{"formula": "Cu substituting for Al at the (112)[1-10] symmetric tilt grain boundary in θ-CuAl2", "case": "substituting on the most open Al site, one antisite atom per 0.83 nm²", "xc": "r2SCAN", "remark": "not checked against measurements", "segregation energy E_seg (zero: solute substituting in bulk CuAl2, negative: bound) [eV]": -0.26}